| Crystal | Space group | System | Theory | Remark | Result |
|---|---|---|---|---|---|
| Sn<sub>3</sub>Si<sub>5</sub>C<sub>6</sub>Ge<sub>2</sub> | P3m1, #156 | - | r²SCAN+rVV10 | - | density of states within about 0.4 eV of the Fermi energy 0.119 states/eV per atom |
| CaBaSi<sub>4</sub> | P6/mmm, #191 | - | OFR2 | - | density of states within about 0.4 eV of the Fermi energy 0.501 states/eV per atom |
| AgLa<sub>4</sub>S<sub>7</sub> | C2/m, #12 | (010) in-plane biaxial strain of +2.4%, no out-of-plane cell relaxation | r2SCAN | doubtful: a missing or small moment may come from starting with too little spin, or none | density of states within about 0.4 eV of the Fermi energy 0.060 states/eV per atom |
| Ga<sub>2</sub>Mo | P6<sub>2</sub>22, #180 | (0001) in-plane biaxial strain of +1.5%, no out-of-plane cell relaxation | r2SCAN | - | density of states within about 0.4 eV of the Fermi energy 0.385 states/eV per atom; energy difference ΔE with respect to the unstrained lattice 8.041 meV per atom; direction-averaged in-plane stress σ<sub>ip</sub> (positive for tension) 4.923 GPa |
| Nb<sub>11</sub>Ti | Cmmm, #65 | uniaxial strain ∥ [100]: -2% | r²SCAN+SOC | - | density of states within about 0.4 eV of the Fermi energy 1.399 states/eV per atom |
| CoVGe | Pnma, #62 | -2.4% isotropic strain within the (001) plane | MS2 | doubtful: the average over energy may be far from the value at the Fermi level itself, and can even change the other way | density of states within about 0.4 eV of the Fermi energy 0.706 states/eV per atom |
| Y5Ti3N8 | R-3m | - | PBEsol | - | density of states within about 0.4 eV of the Fermi energy 0.268 states/eV per atom; G<sub>VRH</sub> 149.1 GPa; Young's modulus E in the Hill approximation 360.9 GPa; elastic constant C<sub>11</sub> 391.9 GPa; elastic constant C<sub>12</sub> 105.6 GPa; elastic constant C<sub>13</sub> 116.3 GPa |
| NbHf<sub>4</sub>S<sub>8</sub>Te<sub>2</sub> | P3m1, #156 | - | optB86b-vdW | - | density of states within about 0.4 eV of the Fermi energy 0.318 states/eV per atom |
| Al<sub>2</sub>Ga<sub>4</sub>N<sub>3</sub>AsP<sub>2</sub> | R3, #146 | - | r2SCAN | - | density of states within about 0.4 eV of the Fermi energy 0.067 states/eV per atom |
| Li<sub>4</sub>La<sub>4</sub>SiGe<sub>3</sub> | C2, #5 | - | r2SCAN | - | density of states within about 0.4 eV of the Fermi energy 0.662 states/eV per atom; G<sub>VRH</sub> 23.41 GPa; Young's modulus E in the Hill approximation 60.96 GPa; ν (Hill average) 0.302; aggregate compressional wave velocity V<sub>P</sub> 4.149 km/s; v<sub>t</sub> (polycrystal) 2.208 km/s |
| Fe<sub>2</sub>CrMn<sub>5</sub>Mo<sub>4</sub> | C2/m, #12 | - | PBEsol | - | density of states within about 0.4 eV of the Fermi energy 1.238 states/eV per atom; G<sub>VRH</sub> 137.9 GPa; Young's modulus E in the Hill approximation 359.5 GPa; ν (Hill average) 0.303; aggregate compressional wave velocity V<sub>P</sub> 7.167 km/s; v<sub>t</sub> (polycrystal) 3.808 km/s |
| AlCuAu<sub>2</sub>Te<sub>4</sub> | Aem2, #39 | - | PBEsol | - | density of states within about 0.4 eV of the Fermi energy 0.522 states/eV per atom; total-energy difference E − E(ordered I-42m) 5.394 meV per atom |
| WLi<sub>2</sub>F<sub>6</sub> | P-31m, #162 | P-31m atomic arrangement with 33% mixed pairs | PBEsol | doubtful: the average over energy may be far from the value at the Fermi level itself, and can even change the other way | density of states within about 0.4 eV of the Fermi energy 0.586 states/eV per atom |
| Pb<sub>2</sub>AgCu<sub>3</sub>Te<sub>6</sub> | P1, #1 | uniaxial strain ∥ [001]: +3% | LDA | - | density of states within about 0.4 eV of the Fermi energy 0.548 states/eV per atom |
| Hf6C2B | P-31m | P-31m order with 33% unlike pairs | MS0 | - | density of states within about 0.4 eV of the Fermi energy 0.715 states/eV per atom |
| Ag<sub>3</sub>LaO<sub>4</sub> | Pm-3n, #223 | - | MS1 | - | density of states within about 0.4 eV of the Fermi energy 0.328 states/eV per atom |
| Ga<sub>3</sub>La | I4/mmm, #139 | constrained to the YGa<sub>3</sub> lattice | r2SCAN | - | density of states within about 0.4 eV of the Fermi energy 0.556 states/eV per atom |
| ZrHf<sub>3</sub>Sb<sub>2</sub>As<sub>2</sub> | P-3m1, #164 | (10-10) in-plane biaxial strain of +3%, no out-of-plane cell relaxation | r²SCAN-L | doubtful: the average over energy may be far from the value at the Fermi level itself, and can even change the other way | density of states within about 0.4 eV of the Fermi energy 0.333 states/eV per atom |
| Pd<sub>8</sub>Pt<sub>2</sub>Mn | C2/m, #12 | antiferromagnetic order between adjacent (110) planes | r2SCAN | - | density of states within about 0.4 eV of the Fermi energy 1.254 states/eV per atom; maximum spin magnetic moment on a single atom 4.281 Bohr magnetons; energy relative to the FM-initialized state 25.96 meV per Mn atom |
| In<sub>4</sub>Pt<sub>4</sub>Co<sub>4</sub>Zr<sub>3</sub>Hf | P-43m, #215 | - | LAK | - | density of states within about 0.4 eV of the Fermi energy 0.225 states/eV per atom; spin polarization near E<sub>F</sub> 45.41 %; maximum spin magnetic moment on a single atom 1.867 Bohr magnetons |
| Pu<sub>3</sub>Ge | P4mm, #99 | - | HSE12s | - | density of states within about 0.4 eV of the Fermi energy 0.617 states/eV per atom; maximum spin magnetic moment on a single atom 5.162 Bohr magnetons |
| W<sub>8</sub>NbTa<sub>2</sub> | C2/m, #12 | pressure: 6 GPa | MS-PBEl | - | density of states within about 0.4 eV of the Fermi energy 0.409 states/eV per atom |
| Zr3Ti3C2N4 | Pmm2 | +2.4% uniaxial strain along [010] | r2SCAN | - | density of states within about 0.4 eV of the Fermi energy 0.340 states/eV per atom; energy difference ΔE with respect to the unstrained lattice 8.859 meV per atom; tension-positive uniaxial stress 10.27 GPa |
| IrCoW<sub>2</sub> | Pmma, #51 | -2.25% isotropic strain within the (010) plane | r2SCAN | - | density of states within about 0.4 eV of the Fermi energy 0.715 states/eV per atom; energy difference ΔE with respect to the unstrained lattice 29.56 meV per atom; direction-averaged in-plane stress σ<sub>ip</sub> (positive for tension) -15.07 GPa |